DFT results

Task: estimate the sX-LDA result for Ga4In4P5As3 (Pmm2).
Answer: computed Eg^dir 0.874 eV

Task: estimate the SevenNet-l3i5 (machine-learned potential) result for orthorhombic ordered Cd0.5Hg0.5S0.5Se0.5 (Pmm2).
Answer: ΔEf -0.4 eV/atom

Task: estimate the HSE result for rhombohedral VRe (R-3m) (remark: doubtful: it includes the strain energy of another functional's geometry).
Answer: total energy with respect to the Imma structure 412.0 meV per atom

Task: estimate the PBEsol+D3 result for AuPO2 (Pm).
Answer: hole effective mass (harmonic mean over directions) 0.325 m_0

Q: What does MN15-L give for tetragonal BeHgSiSe4 (I-4)?
A: The hole effective mass (harmonic mean over directions) is 0.909 m_0.

Q: What does r²SCAN give for orthorhombic MgCd2SnO4 (Imm2)?
A: The unit-cell parameter a is 5.705 angstrom, the unit-cell edge length b is 5.861 angstrom, the c-axis length is 8.158 angstrom, the density ρ is 5.258 g/cm3, the nearest-neighbor distance averaged over all atoms is 2.084 angstrom and the distance from magnesium to the closest atom in its first coordination shell is 2.006 angstrom.

Task: estimate the LDA+U result for triclinic C14H6Mn2O6 (P-1) (external pressure of 6 GPa).
Answer: computed E_gap 2.8 eV

Task: estimate the r²SCAN result for monoclinic Na5AgAs2S8 (Pm) ([010] axis strained uniaxially by -1.5%).
Answer: longest Na–neighbour distance in the first coordination sphere 2.799 angstrom

Task: estimate the DFT-LDA result for triclinic C12H14Cl4N4O2Pt (P-1) (external pressure of 1.5 GPa).
Answer: average electron effective mass 3.11 m_0

Q: What does DFT-LDA give for tetragonal MnFeSe2 (P-4m2) (remark: doubtful)?
A: The ΔEf is -0.3 eV/atom.

Q: What does HSE give for cubic Hg2CaGe (Fm-3m)?
A: The frequency of the lowest Γ-point optical mode (negative values denote imaginary frequencies) is 53.91 cm^-1.

Task: estimate the DFT-LDA result for orthorhombic lead monoselenide (PbSe) (Amm2) (cell parameters taken from PbS).
Answer: average DOS within approximately ±0.2 eV of the Fermi level 0.060 states/eV per atom

Task: estimate the r²SCAN result for monoclinic In3GeBi (P21/m).
Answer: computed E_gap 0.0 eV

Q: What does optB86b-vdW give for tetragonal dicobalt boride (Co2B) (I4/mcm) ([110] axis strained uniaxially by -0.5%)?
A: The computed E_gap is 0.0 eV.
Experiment gives unstrained Co2B (I4/mcm) a band gap of 0 eV (a metal, no gap).

Q: What does GGA-PBEsol give for monoclinic TiPt2Al5 (P2/m)?
A: The frequency of the lowest Γ-point optical mode (negative values denote imaginary frequencies) is 57.39 cm^-1.

Q: What does r²SCAN give for Mo2Rh3 (I4/mmm) (remark: doubtful: it includes the strain energy of another functional's geometry)?
A: The ΔEf is 0.1 eV/atom.